| Crystal | Space group | Case | Theory | Result |
|---|---|---|---|---|
| Al2Si2O7 | P-1 | - | r2SCAN | G 169 GPa; Young's modulus E 418 GPa |
| Ta6ReAu | Pm-3 | (221) surface | r2SCAN | electron work function 3.93 eV |